With BEEF-vdW on rev-vdW-DF2 geometries, we obtain for an ordered monolayer of the alkyne C10H18 (R-C≡CH → RCC* + ½ H2, R = octyl) on pristine Ni(111) (molecular coverage 5.5 nm⁻², 2 per periodic cell) (remark: not checked against measurements; uncertain by about 0.2 μB) a change in the ferromagnetic slab's spin moment on coating of -1.0 μB per molecule.

With r2SCAN+rVV10 on rev-vdW-DF2 geometries, we obtain for an ordered monolayer of the alcohol C10H5F17O (R-OH → RO* + ½ H2, R = 1H,1H,2H,2H-perfluorodecyl) on pristine Co(0001) (molecular coverage 3.17 nm⁻², 1 per periodic cell) (remark: not checked against measurements; uncertain by about 0.2 μB) a change in the ferromagnetic slab's spin moment on coating of 0.6 μB per molecule.